Calculated properties

With SOGGA, we obtain for the (010) surface of MnZnF4 in P21/c (9.6 Å film) (remark: not the ground state) a largest on-site spin moment of 4.569 μ_B.
Calculations on a (001)-oriented Zr2O surface in P42/mnm (8.1 Å film) with LDA yield a theoretical band gap of 0.00 eV.
With r²SCAN+D3(BJ)-ATM, we obtain for a neutral Nb vacancy defect (Vac(Nb)) in Nb2Sr3O7 in I4/mmm (24-atom cell, from the pure elements) a defect formation enthalpy ΔH_f of 5.94 eV.
Calculations on WMo in Amm2 with TM yield a density of states within about 0.4 eV of the Fermi energy of 0.572 states/eV per atom.
Calculations on a (100)-oriented GdFeO3-type TiLaO3 surface (8.4 Å film) with optPBE-vdW yield a density of states within about 0.2 eV of the Fermi energy of 0.527 states/eV per atom.
Calculations on Cs4KAu5 in P4/mmm with WC yield a volume of 33.7 Å3/atom.
Calculations on Br substituting for Cl in Ba4As2ClI in P2/m (1 in 4) with HSE12s yield a theoretical largest energy gap near the Fermi level of 1.713 eV and a theoretical energy of the lowest unoccupied state relative to the highest occupied state of 1.713 eV.
Calculations on a neutral Li vacancy defect (Vac(Li)) (site 2 of 2) in CrLi5Cl8 in Cmmm (28-atom cell, from the pure elements) with LDA yield a defect formation enthalpy ΔH_f of 4.17 eV.